First-principles data

- CrRb2F5 [P4/mmm], +4.5% (001) biaxial strain: r2SCAN highest zone-centre vibration of the computed cell 633.0 cm⁻¹, largest spin moment on one atom 2.533 μB, energy relative to the unstrained cell 10.10 meV/atom, mean in-plane stress, positive in tension 1.783 GPa
- Hg2Cd2SeS2Te [Pm]: r2SCAN highest zone-centre vibration of the computed cell 258.8 cm⁻¹, energy of mixing from Cd2Hg2Se3Te and Cd2Hg2S3Te in the Pm structure 0.248 meV/atom
- Zn3RuCd2 [R-3m]: PET-OMAD-S (machine-learned potential) highest zone-centre vibration of the computed cell 303.2 cm⁻¹
- AlInSbBi [Pmm2]: PBEsol highest zone-centre vibration of the computed cell 293.2 cm⁻¹, energy of mixing from In2SbBi and Al2SbBi in the P-4m2 structure 7.941 meV/atom